DFT results

L12 Al3Sc (Pm-3m, No. 221), Y replacing Sc | DFT-r2SCAN (remark: not checked against measurements) | relaxation volume 8.2 Å³ | slope of the formation energy with tensile biaxial strain in the (001) plane -77 meV/% | slope of the formation energy with tensile strain under uniaxial stress along [100] -32 meV/%
unimolecular gas-phase decomposition of Si(SH)4 to Si(SH)3 + SH | ωB97M-V//ωB97X-D3(BJ) (remark: not checked against measurements) | bond dissociation energy at 0 K 3.74 eV
4H-SiC, N replacing C neighboring a vacancy on the Si sublattice, 4H polytype, charge -2, spin 1/2, on the hexagonal site of C and the quasi-cubic site of Si, about C1 symmetry, nucleus: Si with 4 C at 1.83 to 1.90 Å, 1.83 Å from the atom with the most spin, the higher in isotropic coupling's size of 2 such | DFT-HSE06 (remark: the isotropic part lacks core polarization) | isotropic ²⁹Si hyperfine coupling a 32.9 MHz | axial ²⁹Si hyperfine coupling b (A∥ = a + 2b) 0.65 MHz
bond scission of adsorbed W(C2H5)F that gives W(C2H5)* and F* on tungsten (110) | r2SCAN+rVV10//rev-vdW-DF2 (remark: the same calculation in rev-vdW-DF2 missed its lab check) | activation barrier from the adsorbed reactant 1.14 eV
amorphous indium gallium oxide with an atomic In:Ga ratio of 1:5, O atom (neighbours Ga at 1.78 Å (which has 3 O), Ga at 1.91 Å (4 O), Ga at 2.11 Å (5 O); 2.77 Å from the defect) at an O vacancy holding two H (charge +1; as H2; the missing O was bonded to 1 In and 2 Ga; nearest metals Ga at 1.9 Å, Ga at 2.2 Å, In at 2.4 Å, Ga at 3.3 Å and Ga at 3.6 Å) | LAK on r2SCAN geometries (remark: a learned potential made the glass; this form is never the stable one in HSE06) | net s spin on the atom (in its PAW sphere) 0.002 electrons | net p spin on the atom (in its PAW sphere) 0.030 electrons
gaseous SbH2(SiH3)⁻, doublet, anion of: dihydrido(silyl)antimony | ωB97X-D3(BJ) (remark: the ion is at best metastable) | zero-point energy 0.932 eV | lowest harmonic wavenumber 91 cm-1 | highest harmonic wavenumber 2036 cm-1
Cl⁺ fragment ion production via e⁻ + CoCl2(PH3) → CoCl(PH3) + Cl⁺ + 2e⁻ in the gas phase | PBE0-D3(BJ)//ωB97X-D3(BJ) (remark: not checked against measurements) | thermochemical threshold energy at 0 K 16.43 eV
OH-terminated amorphous Al2O3 (7.2 OH nm⁻²), reaction O-[C4H12NSi]* + Ru(EtCp)2 → O-Ru(EtCp)* + [C4H12NSi]EtCp (Ru(EtCp)2 = bis(ethylcyclopentadienyl)ruthenium) at a full inhibitor layer of bis(dimethylamino)dimethylsilane (bound by SiMe2(NMe2)2 + H* → SiC4H12N* + C2H7N; 1.8 per nm²), less one molecule per cell,, 1.11 nm² cell, gas at 10 Pa | transition-state theory on rev-vdW-DF2//r2SCAN+rVV10 (remark: not checked against measurements; a higher saddle may lie on the way; from a constrained structure, not a true saddle; one patch of a glass that a learned potential made; the slab has a lower form; with estimated vibrations) | log10 of the net rate per site in s⁻¹, ignoring competing reactions (150 °C) -39.4 | log10 of the net rate per site in s⁻¹, ignoring competing reactions (250 °C) -32.0 | log10 of the net rate per site in s⁻¹, ignoring competing reactions (350 °C) -27.2
amorphous In-Ga-Zn-O (In:Ga:Zn = 4:2:3), Zn atom (bonded to 3 O and 1 H; to 4 O without the defect; 1.78 Å from the defect) at an O vacancy holding one H (charge -1; as H on metal; the missing O was bonded to 2 In and 2 Zn; nearest metals Zn at 1.8 Å, Zn at 1.9 Å, In at 2.1 Å, In at 2.5 Å and Zn at 3.6 Å) | DFT-r2SCAN (remark: not checked against measurements; a learned potential made the glass; it may ionize in a larger cell; metals trap two of the electrons, and in HSE06 such forms are almost never as stable as charge +1; without the cell's charged background, about 0.2 eV higher per unit of positive charge; with the core hole its sign may differ) | initial-state Zn 1s binding-energy shift (relative to its element's mean in the defect-free film) 0.45 eV | initial-state Zn 1s binding-energy shift (relative to the same atom without the defect) 0.51 eV
α-CaF2, O replacing F neighboring a vacancy on the F sublattice, charge 0, C2v symmetry, local vibrational mode: the 3rd highest of 3 | HSE06 at r2SCAN's lattice (remark: may lie within the host's longitudinal optical band) | harmonic wavenumber 448 cm-1
reaction Ta(N(CH3)2)(NH3)* → Ta(N(CH3)2)* + NH3* on N-terminated ε-TaN(10-11) | rev-vdW-DF2 | Ta-N distance in the transition state (breaking bond) 3.23 Å | magnitude of the transition state's imaginary frequency (rigid slab) 50 cm-1 | net Bader charge on the adsorbate in the transition state 0.81 e | zero-point correction to the forward barrier -0.02 eV
monoclinic HfO2 (P21/c), Ru on Hf's site, net spin 0 μB at charge -2 and 1 μB at charge -3 | DD-r2SCAN (remark: one charge is never the lowest (negative U)) | transition level above valence band (-2/-3) 5.76 eV | transition level below conduction band (-2/-3) 0.82 eV
h-BN-like AlN with 4.17% Lu substitution on the cation sublattice, layers constrained to be planar, stress-free, one quasi-random Al46Lu2N48 cell | r2SCAN+rVV10 (remark: the same calculation in HSE06 missed its lab check) | computed band gap (counting any defect levels) 3.75 eV
B-Nb2O5 (C2/c), Si on Nb's site, with the pure elements as reservoirs | r2SCAN with HSE06 band edges (remark: not checked against measurements) | formation energy with Fermi level in mid gap 3.01 eV | most stable charge with Fermi level in mid gap -1 e
a Si dangling bond (backed by two C and one N) with added H near the interface of nitrided SiO2 on 4H-SiC(11-20), 0.7 Å into the 4H-SiC from interface 1 | DFT-HSE06 (remark: one site in one model; a lower structure may be missing; this method missed its lab check) | passivation reaction energy (negative if exothermic) exchanging atoms with H2 molecules (Fermi level at mid-gap of 4H-SiC) -1.68 eV
hexagonal MoP (P-6m2, No. 187), unsupported (0001) film with a thickness of 1.75 nm, made, 11 atomic layers, both faces Mo-terminated, with 5.5 H atoms/nm² adsorbed in an ordered layer on the top face | DFT-r2SCAN | density of states at the Fermi level (per atom of the conductor) 0.499 states/(eV atom)